Formula; Space group; Case; Method; Remark; Ionisation energy [eV]
InGaNAs(010) surface; Cm, #8; 5.5 Å thin film; PBEsol; -; 4.87
K₃NbSe₂Te₂(110) surface; Fmm2, #42; 20.2 Å thin film; HISS; -; 5.85
AsP3; Pm; sheet, 3 layers; HSE12; doubtful; 5.49
SnPtO₄(110) surface; I4₁md, #109; 4.6 Å thin film; LDA; -; 6.80
SnAu₂F₈; P-1, #2; nanosheet, layer count 2; vdW-DF-cx; -; 8.90
LiSnBr₃(010) surface; P2₁/m, #11; 4.3 Å thin film; MS-PBEl; -; 6.29
ordered Sc₀.₅Ga₀.₅N(010) surface; Cm, #8; 6.7 Å thin film; PBEsol; -; 4.28
Cs₂LaAgI₆; -; (10-10)-oriented slab, thickness ~7 Å, Cl replacing the outermost I atoms; HSEsol; -; 5.80
Pb₃SnSSe₃(010) surface; Cm, #8; 8.5 Å thin film; HSE06; -; 4.88
MgPtO₃(11-20) surface; R3c, #161; 7.7 Å thin film; BEEF-vdW; -; 6.37
K₂TlPO₄(100) surface; Imm2, #44; 5.7 Å thin film; HISS; -; 4.63
BiMnO3; Pnma; (100) surface, 8.4 Å film; HSE06; -; 5.84